DFT results

According to r2SCAN+rVV10, a neutral Rb interstitial in Rb2CdPb (Cmcm) (32-atom cell, from the pure elements) (remark: doubtful: it includes the strain energy of another functional's geometry) has a formation energy of 0.75 eV.
At the HSE06 hybrid DFT level, a neutral missing Si atom in Nb₂PtSi₂ (P4/mbm, No. 127) (30-atom supercell) shows an average DOS within approximately ±0.4 eV of the Fermi level of 0.396 states/eV per atom.
At the r2SCAN+D3(BJ)-ATM level, a vanadium atom occupying an Al lattice site in chalcopyrite AgAlS₂ (1 in every 8 substituted) shows a total spin moment per cell of 2 μB and a maximum spin magnetic moment on a single atom of 1.748 μB.
According to HSEsol, Ag2CuInS4 (I-4) has a calculated bandgap energy of 0.00 eV.